formula, case, theory, remark, result
H3PO4-assisted hydrolysis of the Ge–Si bond in the SiGe cluster model Ge(SiH3)3-SiH3 in aqueous solution, "direct reaction in 1 M etchant without forming an adduct, 3 extra explicit solvent waters", ωB97M-V/SMD//B3LYP-D4, this method missed its lab check; ωB97M-V's barriers for Ge and SiGe are far above those from measured etch rates, "Gibbs energy barrier at 25 °C (largest rise from the reactants or any minimum reached first) 199.2 kJ/mol; log10 of the Eyring rate per bond in s⁻¹ (25 °C, 1 mol/L of etchant) -22.1; log10 of the second-order Eyring rate constant per bond in L mol⁻¹ s⁻¹ (25 °C, dilute limit) -22.1"
"attack of aqueous F⁻, accompanied by NH4⁺, on SiCN (modeled by the Si(CH2SiH3)(OH)2-NHSiH3 cluster) with rupture of the Si–N bond", "3 additional explicit water molecules, 1 M preassociated etchant, associative pathway", LC-ωPBE-D3(BJ)/SMD//B3LYP-D4, this method missed its lab check; ωB97M-V's Si-N barriers are far below those from measured etch rates, "Gibbs energy barrier at 25 °C (largest rise from the reactants or any minimum reached first) 55.5 kJ/mol; log10 of the Eyring rate per bond in s⁻¹ (25 °C, 1 mol/L of preassociated etchant) 3.1"
aqueous oxidation of the Si-B bond of SiH2(OH)-BH3⁻ (a cluster model of boron-doped silicon) by ClO⁻, "concerted oxidation with 3 additional explicit waters, etchant concentration 1 mol L⁻¹", ωB97M-V/SMD//B3LYP-D4, "this method missed its lab check; continuum solvation is poor at so high a charge; only the oxidant's O transfer was searched, and its Cl transfer may be much faster", "Gibbs energy barrier at 25 °C (largest rise from the reactants or any minimum reached first) 82.5 kJ/mol; log10 of the Eyring rate per bond in s⁻¹ (25 °C, 1 mol/L of etchant) -1.7; log10 of the second-order Eyring rate constant per bond in L mol⁻¹ s⁻¹ (25 °C, dilute limit) -1.7"
"oxidation in water of the germanium–hydrogen bond of GeH(GeH3)2-H, a cluster representing germanium, by Cl2", "concerted oxidation with 3 additional explicit waters, etchant concentration 1 mol L⁻¹", ωB97M-V/C-PCM//B3LYP-D4, "this method missed its lab check; rough, as its top isn't a saddle; ωB97M-V's barriers for Ge and SiGe are far above those from measured etch rates", "Gibbs energy barrier at 25 °C (largest rise from the reactants or any minimum reached first) 44.1 kJ/mol; log10 of the Eyring rate per bond in s⁻¹ (25 °C, 1 mol/L of etchant) 5.1"
wet-etch cleavage of the Si-C bond of SiF3-C2H5 by OH⁻ in water (cluster stand-in for an as-deposited or plasma-exposed low-k film), "3 extra explicit H2O, [etchant] = 1 M, associative pathway", r2SCAN-D4/SMD//B3LYP-D4, this method missed its lab check, "Gibbs energy barrier at 25 °C (largest rise from the reactants or any minimum reached first) 124.3 kJ/mol; log10 of the Eyring rate per bond in s⁻¹ (25 °C, 1 mol/L of etchant) -9.0"
the aqueous cleavage of the In-As bond of In(OH)2(H2O)-AsH2 (a cluster model of InAs) by water, "1 further explicit water, in pure water, hydrolysis", DLPNO-CCSD(T)/CBS//B3LYP-D4 plus ωB97M-V/SMD solvation, "this method missed its lab check; the metal has fewer neighbors than in many solids, so may react far more easily than its film; the metal may hold too few waters; ωB97M-V's barriers on metals are below measured ones", "Gibbs energy barrier at 25 °C (largest rise from the reactants or any minimum reached first) 113.8 kJ/mol; log10 of the Eyring rate per bond in s⁻¹ (25 °C, in pure water) -7.2"
"aqueous InF2(H2O)-OIn(OH)2(H2O) + H2O2 reaction (In–O cleaved, etchant O–O bond preserved, In2O3 cluster model)", "3 additional explicit H₂O, etchant at 1 mol L⁻¹, path starting with binding of the new group at the metal center", ωB97M-V/SMD//B3LYP-D4, "this method missed its lab check; a structure keeps a stray imaginary mode; the metal has fewer neighbors than in many solids, so may react far more easily than its film; the metal may hold too few waters; ωB97M-V's barriers on metals are below measured ones; forms with a further bridge, which can be much lower, were left out", "Gibbs energy barrier at 25 °C (largest rise from the reactants or any minimum reached first) 46.1 kJ/mol; log10 of the Eyring rate per bond in s⁻¹ (25 °C, 1 mol/L of etchant) 4.7"
aqueous cleavage of the Hf-O bond of Hf(OH)3-OY(OH)2(H2O) (a cluster model of doped or mixed HfO2) by F⁻, "3 additional explicit H₂O, etchant at 1 mol L⁻¹, path starting with binding of the new group at the metal center", PBE0-D3(BJ)/SMD//B3LYP-D4, "this method missed its lab check; the metal has fewer neighbors than in many solids, so may react far more easily than its film; the metal may hold too few waters; ωB97M-V's barriers on metals are below measured ones; forms with a further bridge, which can be much lower, were left out", "Gibbs energy barrier at 25 °C (largest rise from the reactants or any minimum reached first) 42.2 kJ/mol; log10 of the Eyring rate per bond in s⁻¹ (25 °C, 1 mol/L of etchant) 5.4"
"oxidation by HO2⁻(aq) of the Si-C bond of the Si(OH)2F-CH3 cluster, a model of low-k organosilicate", "reactants plus 3 explicit H2O, etchant conc. 1 M, multistep oxidative route", ωB97M-V/SMD//B3LYP-D4, "this method missed its lab check; probably too high, as this functional overestimates saddles with a long O-O bond", "Gibbs energy barrier at 25 °C (largest rise from the reactants or any minimum reached first) 127.5 kJ/mol; log10 of the Eyring rate per bond in s⁻¹ (25 °C, 1 mol/L of etchant) -9.5; log10 of the second-order Eyring rate constant per bond in L mol⁻¹ s⁻¹ (25 °C, dilute limit) -6.8"
HF-assisted H2O2 oxidation of the Si-Si bond of the Si model cluster SiH(SiH3)(OH)-SiH3 in aqueous solution, "cluster + 3 explicit waters, 1 mol dm⁻³ etchant as a preassociated complex, competing non-lowest path, multistep oxidation", LC-ωPBE-D3(BJ)/SMD//B3LYP-D4, this method missed its lab check, Gibbs energy barrier at 25 °C (largest rise from the reactants or any minimum reached first) 128.8 kJ/mol
aqueous reaction in which the HO2⁻ anion oxidizes the silicon–germanium bond of the SiGe model cluster Si(OH)F2-GeH3, "reactants plus 3 explicit H2O, etchant conc. 1 M, multistep oxidative route", ωB97M-V/C-PCM//B3LYP-D4, "this method missed its lab check; another of the molecules may react from a side branch more easily; rough, as its top isn't a saddle; ωB97M-V's barriers for Ge and SiGe are far above those from measured etch rates", "Gibbs energy barrier at 25 °C (largest rise from the reactants or any minimum reached first) 51.2 kJ/mol; log10 of the Eyring rate per bond in s⁻¹ (25 °C, 1 mol/L of etchant) 3.8"
"scission of the In-O linkage in In(OH)2(H2O)-OSn(OH)3, a cluster model for an oxide containing In, Ga, Zn or Sn such as IGZO or ITO, by HCl in water", "3 additional explicit water molecules, 1 M preassociated etchant, incoming ligand binds to the metal first", r2SCAN-D4/SMD//B3LYP-D4, "this method missed its lab check; the metal has fewer neighbors than in many solids, so may react far more easily than its film; the metal may hold too few waters; ωB97M-V's barriers on metals are below measured ones; forms with a further bridge, which can be much lower, were left out", "Gibbs energy barrier at 25 °C (largest rise from the reactants or any minimum reached first) 44.4 kJ/mol; log10 of the Eyring rate per bond in s⁻¹ (25 °C, 1 mol/L of preassociated etchant) 5.0"
H3PO4-promoted Si–N hydrolysis of the silicon nitride model cluster Si(NH2)2F-NHSiH3 in water, "3 extra explicit H2O, [etchant] = 1 M, associative pathway", ωB97M-V/SMD//B3LYP-D4, "this method missed its lab check; probably overstates the barrier, as another protonated group would leave first; another of the molecules may react from a side branch more easily; ωB97M-V's Si-N barriers are far below those from measured etch rates", "Gibbs energy barrier at 25 °C (largest rise from the reactants or any minimum reached first) 58.0 kJ/mol; log10 of the Eyring rate per bond in s⁻¹ (25 °C, 1 mol/L of etchant) 2.6"
the aqueous cleavage of the Y-O bond of YF2(H2O)-OY(OH)2(H2O) (a cluster model of Y2O3) by HF2⁻, "3 further explicit waters, etchant at 1 mol/L, a path on which the metal first binds the new group", r2SCAN-D4/SMD//B3LYP-D4, "this method missed its lab check; another path, with a much lower barrier, may be taken instead; the metal has fewer neighbors than in many solids, so may react far more easily than its film; the metal may hold too few waters; ωB97M-V's barriers on metals are below measured ones; forms with a further bridge, which can be much lower, were left out", "Gibbs energy barrier at 25 °C (largest rise from the reactants or any minimum reached first) 29.6 kJ/mol; log10 of the Eyring rate per bond in s⁻¹ (25 °C, 1 mol/L of etchant) 7.6"
aqueous-phase hydrolysis of the Si-O linkage by water in the Si(GeH3)3-OH cluster representing SiGe, "associative mechanism, in pure water, 3 extra water molecules treated explicitly", LC-ωPBE-D3(BJ)/SMD//B3LYP-D4, this method missed its lab check, "Gibbs energy barrier at 25 °C (largest rise from the reactants or any minimum reached first) 90.6 kJ/mol; log10 of the Eyring rate per bond in s⁻¹ (25 °C, in pure water) -3.1"
"aqueous cleavage of the In-O bond of In(OH)2(H2O)-OZn(OH)(H2O)2 (a cluster model of an oxide of In, Ga, Zn or Sn, such as IGZO or ITO) by HF with H3O⁺", "extra explicit H2O: 3, etchant: 1 M and pre-associated, path: alternative to the lowest found, first step: metal binds the incoming group", ωB97M-V/C-PCM//B3LYP-D4, "this method missed its lab check; the metal has fewer neighbors than in many solids, so may react far more easily than its film; the metal may hold too few waters; ωB97M-V's barriers on metals are below measured ones; forms with a further bridge, which can be much lower, were left out", Gibbs energy barrier at 25 °C (largest rise from the reactants or any minimum reached first) 58.8 kJ/mol